First-principles data

## Yb₂CdSb₂ (space group No. 36)
r2SCAN+rVV10 results
fraction of incident sunlight absorbed by an opaque specimen: 61 %
light transmittance τv of a 10 nm layer: 39 %
hyperbolic bandwidth: 0.00 eV
mean interband ε″ (800–2500 nm): 11

## Hg2ZnO3 (space group Cmc21)
DFT (r2SCAN) results
fraction of incident sunlight absorbed by an opaque specimen: 80 %
light transmittance τv of a 10 nm layer: 71 %
hyperbolic bandwidth: 0.00 eV
mean interband ε″ (800–2500 nm): 4.4

## K2URuO6 (space group Fm-3m)
DFT (r2SCAN) results
fraction of incident sunlight absorbed by an opaque specimen: 74 %
light transmittance τv of a 10 nm layer: 68 %
mean interband ε″ (800–2500 nm): 2.1

## TlNiAtO₆ (space group No. 149)
r2SCAN+U results
fraction of incident sunlight absorbed by an opaque specimen: 80 %
light transmittance τv of a 10 nm layer: 69 %
hyperbolic bandwidth: 0.00 eV
mean interband ε″ (800–2500 nm): 1.6

## LaPS (space group No. 62)
DFT (r2SCAN) results
fraction of incident sunlight absorbed by an opaque specimen: 68 %
light transmittance τv of a 10 nm layer: 53 %
hyperbolic bandwidth: 0.00 eV
mean interband ε″ (800–2500 nm): 6.2

## La4BiAs2P (space group P2/m)
r2SCAN+rVV10 results
fraction of incident sunlight absorbed by an opaque specimen: 64 %
light transmittance τv of a 10 nm layer: 48 %
hyperbolic bandwidth: 0.00 eV
mean interband ε″ (800–2500 nm): 10

## SrCa2YbSb2O (space group I4mm)
r2SCAN+rVV10 results
fraction of incident sunlight absorbed by an opaque specimen: 72 %
light transmittance τv of a 10 nm layer: 60 %
hyperbolic bandwidth: 0.00 eV
mean interband ε″ (800–2500 nm): 2.9

## SnGe7 (space group P-43m)
DFT (r2SCAN) results
fraction of incident sunlight absorbed by an opaque specimen: 56 %
light transmittance τv of a 10 nm layer: 28 %
mean interband ε″ (800–2500 nm): 5.3

## VAs (space group I41md)
DFT (r2SCAN) results
fraction of incident sunlight absorbed by an opaque specimen: 48 %
light transmittance τv of a 10 nm layer: 25 %
hyperbolic bandwidth: 0.00 eV
mean interband ε″ (800–2500 nm): 30

## RbCuTiSe2S (space group Cmcm)
DFT (r2SCAN) results
fraction of incident sunlight absorbed by an opaque specimen: 66 %
light transmittance τv of a 10 nm layer: 63 %
hyperbolic bandwidth: 0.00 eV
mean interband ε″ (800–2500 nm): 7.5

## antiperovskite Sc₃InC
DFT (r2SCAN) results
fraction of incident sunlight absorbed by an opaque specimen: 54 %
light transmittance τv of a 10 nm layer: 24 %
mean interband ε″ (800–2500 nm): 17

## Y₂Ti₂O₅Te₂ (space group No. 139)
r2SCAN+rVV10 results
fraction of incident sunlight absorbed by an opaque specimen: 76 %
light transmittance τv of a 10 nm layer: 63 %
hyperbolic bandwidth: 0.33 eV
mean interband ε″ (800–2500 nm): 0.73